## BeSiN$_{2}$ (Pmc2$_{1}$, #26)
HSE06 results
computed minimum vertical gap between the valence and conduction bands: 6.98 eV

## Li2ZrF6 (P-31m)
r2SCAN results
computed minimum vertical gap between the valence and conduction bands: 7.58 eV

## YZn$_{2}$SbO$_{6}$ (R3, #146)
HSE06 results
computed minimum vertical gap between the valence and conduction bands: 4.32 eV
density ρ: 6.10 g cm⁻³
E$_{hull}$ (compound itself excluded from the hull): 50 meV atom⁻¹

## KZnAs (Pnma, #62)
HSE06+D3 results
computed minimum vertical gap between the valence and conduction bands: 1.34 eV
density ρ: 4.75 g cm⁻³
E$_{hull}$ (compound itself excluded from the hull): 47 meV atom⁻¹